Task: estimate the PBEsol at r2SCAN's lattice result for a defect pair of a Sn substitutional on In and H at an interstitial site (Sn(In)–Hᵢ) in CuAu-type In₀.₅Ga₀.₅As (In/Ga ordered on alternating (001) planes (real alloy mostly random), charge state 0, Cs symmetry).
Answer: length of the H–Sn bond at the defect center in a supercell of 64 lattice sites with single-k-point sampling 1.836 Å